IGZO (InGaZnO4) in P2/m, nitrogen at an interstitial site, ordered cations, spin moment of 2 μB in the +1 charge state and 1 μB in the 0 charge state, with the +1 state in a metastable geometry | HISS (remark: one charge is never the lowest (negative U); such values missed their lab check) | Franck–Condon relaxation energy in charge state +1 after a vertical transition from charge state 0: 1.45 eV | electron–phonon coupling strength (Huang–Rhys factor) in charge state +1, from the geometry of charge state 0: 45 | effective harmonic phonon energy of the q = +1 potential energy curve in the +1/0 configuration coordinate diagram: 29 meV | Franck–Condon relaxation energy in charge state 0 after a vertical transition from charge state +1: 1.61 eV | electron–phonon coupling strength (Huang–Rhys factor) in charge state 0, from the geometry of charge state +1: 46 | effective harmonic phonon energy of the q = 0 potential energy curve in the +1/0 configuration coordinate diagram: 32 meV
diamond cubic silicon, pair made of chlorine at an interstitial site and a substitutional antimony impurity, total magnetization (μB): 0 for q = +2, 1 for q = +1 | HSE06 (remark: one charge is never the lowest (negative U); the pair isn't bound at some charges; from an extrapolated curve; such values missed their lab check) | Franck–Condon relaxation energy in charge state +1 after a vertical transition from charge state +2: 0.14 eV | electron–phonon coupling strength (Huang–Rhys factor) in charge state +1, from the geometry of charge state +2: 8.5
beta-silicon nitride, substitutional platinum impurity at the silicon site, total magnetization (μB): 1 for q = -1, 0 for q = -2 | HISS (remark: the spin is unsure; such values missed their lab check) | Franck–Condon relaxation energy in charge state -1 after a vertical transition from charge state -2: 0.93 eV | electron–phonon coupling strength (Huang–Rhys factor) in charge state -1, from the geometry of charge state -2: 28 | effective harmonic phonon energy of the q = -1 potential energy curve in the -1/-2 configuration coordinate diagram: 27 meV | Franck–Condon relaxation energy in charge state -2 after a vertical transition from charge state -1: 0.83 eV | electron–phonon coupling strength (Huang–Rhys factor) in charge state -2, from the geometry of charge state -1: 27 | effective harmonic phonon energy of the q = -2 potential energy curve in the -1/-2 configuration coordinate diagram: 24 meV
α-aluminum oxide in R-3c, oxygen monovacancy, total magnetization (μB): 0 for q = 0, 1 for q = -1 | r2SCAN (remark: one charge is never the lowest (negative U); such values missed their lab check) | Franck–Condon relaxation energy in charge state 0 after a vertical transition from charge state -1: 1.83 eV | electron–phonon coupling strength (Huang–Rhys factor) in charge state 0, from the geometry of charge state -1: 40 | effective harmonic phonon energy of the q = 0 potential energy curve in the 0/-1 configuration coordinate diagram: 39 meV | effective harmonic phonon energy of the q = -1 potential energy curve in the 0/-1 configuration coordinate diagram: 36 meV | FWHM at 0 K of the luminescence from hole capture by a centre of charge -1: 0.72 eV
monoclinic zirconium dioxide in P21/c, substitutional rhodium impurity at the zirconium site, total magnetization (μB): 3 for q = +2, 2 for q = +1 | DD-r2SCAN (remark: the same atoms are lower as another defect; such values missed their lab check) | Franck–Condon relaxation energy in charge state +2 after a vertical transition from charge state +1: 0.93 eV | electron–phonon coupling strength (Huang–Rhys factor) in charge state +2, from the geometry of charge state +1: 23 | effective harmonic phonon energy of the q = +2 potential energy curve in the +2/+1 configuration coordinate diagram: 34 meV | Franck–Condon relaxation energy in charge state +1 after a vertical transition from charge state +2: 1.20 eV | electron–phonon coupling strength (Huang–Rhys factor) in charge state +1, from the geometry of charge state +2: 28 | effective harmonic phonon energy of the q = +1 potential energy curve in the +2/+1 configuration coordinate diagram: 37 meV
zircon-type hafnium orthosilicate, hydrogen at an interstitial site, total magnetization (μB): 0 for q = +1, 1 for q = 0 | r2SCAN (remark: one charge is never the lowest (negative U); such values missed their lab check) | Franck–Condon relaxation energy in charge state +1 after a vertical transition from charge state 0: 4.32 eV
quartz (silicon dioxide) in P3221, substitutional yttrium impurity at the silicon site, total magnetization (μB): 2 for q = +1, 1 for q = 0 | r2SCAN (remark: it has rearranged away from the named sites; the same atoms are lower as another defect; from an extrapolated curve; such values missed their lab check) | Franck–Condon relaxation energy in charge state +1 after a vertical transition from charge state 0: 0.80 eV | electron–phonon coupling strength (Huang–Rhys factor) in charge state +1, from the geometry of charge state 0: 37
wurtzite gallium(III) nitride in P63mc, substitutional strontium impurity at the gallium site, total magnetization (μB): 2 for q = +1, 1 for q = 0 | r2SCAN (remark: one charge would lose its carrier to a band; from an extrapolated curve; such values missed their lab check) | Franck–Condon relaxation energy in charge state +1 after a vertical transition from charge state 0: 0.25 eV | electron–phonon coupling strength (Huang–Rhys factor) in charge state +1, from the geometry of charge state 0: 9.0